Simulation summary

## freestanding 2H-phase MoS2 monolayer with one Mo atom replaced by S under 2% in-plane biaxial compression
hybrid DFT (HSE06) results
remark: not checked against measurements
formation energy when neutral (from α-S and bcc Mo): 7.63 eV
neutral defect formation energy (Mo-rich): 9.07 eV
neutral defect formation energy (S-rich): 4.75 eV

## free-standing 2H-WSe2 monolayer with an Ti interstitial inside the layer
r2SCAN+rVV10 results
remark: the same atoms are lower as another defect; not checked against measurements
ΔH_f for q = 0 with hcp Ti as the reservoir: 3.12 eV